Simulation summary

formula	symmetry	case	functional	remark	result
MnAsSe	-	(001)-oriented film, about 8 Å thick (on the ordered crystal's own axes), with P for the outermost As	PBEsol+DMFT	-	calculated band gap 0.00 eV
Ba$_{3}$Ta$_{2}$O$_{7}$	I4/mmm	-	TM	-	density of states within about 0.4 eV of the Fermi level 0.266 states/eV per atom
SrIr2As2	I4/mmm	(100) surface, 4.0 Å film	r2SCAN	-	surface energy 0.95 J/m²
Ga$_{3}$P$_{2}$As	C2/m	(001) slab, 10.0 Å film	MACE-MPA-0 (machine-learned potential)	-	surface energy 0.64 J/m²
ULa$_{2}$O$_{6}$	P$\bar{3}$m1	(11$\bar{2}$0) slab, 5.9 Å film	r2SCAN+rVV10	-	electron affinity 3.77 eV
Pt$_{2}$Cu	I4/mmm	(001) slab, 22.3 Å film	HSE06	-	calculated band gap 0.00 eV
La$_{2}$Ir$_{3}$Ga	R$\bar{3}$m	-	PBEsol	-	density of states within about 0.4 eV of the Fermi level 0.562 states/eV per atom
Ta$_{2}$NbW$_{3}$	Cmmm	(010) slab, 13.6 Å film	PBEsol	-	surface energy 3.07 J/m²
Ca$_{5}$RhPd$_{4}$	P4/mmm	(110) slab, 5.0 Å film	MVS	-	work function 2.73 eV
Ta$_{4}$Mn	I4/m	(110) slab, 10.2 Å film	HSE06	-	work function 4.19 eV
HgZnSe2	Pna21	(100) surface, 3.6 Å film	HSE06	-	calculated smallest direct gap 2.261 eV
AgSnCrSe$_{3}$	Cmcm	(010) slab, 21.5 Å film	PBEsol	-	work function 4.51 eV
TaRhSi	Pnma	-	HSE06	-	density of states within about 0.4 eV of the Fermi level 0.188 states/eV per atom
NbW$_{2}$MoCo$_{8}$	P3m1	neutral W vacancy (next to 12 Co, 1 Mo and 3 W), 36-atom cell	vdW-DF2	doubtful: the result may owe much to the strain of another method's geometry	density of states within about 0.4 eV of the Fermi level 1.612 states/eV per atom; spin polarisation near the Fermi level -1.63 %; net spin moment of the cell 2.811 μB; largest spin moment on one atom 0.213 μB
CrIr2Rh	I-4m2	(100) surface, 5.6 Å film	PBEsol	-	surface energy 3.22 J/m²
Ag$_{3}$Cu$_{4}$	R$\bar{3}$m	-	EAM (force field)	-	elastic constant C44 34.16 GPa; Poisson's ratio (Hill average) 0.352; longitudinal speed of sound in a polycrystal 4.566 km/s; transverse speed of sound in a polycrystal 2.181 km/s; elastic Debye temperature 301.2 K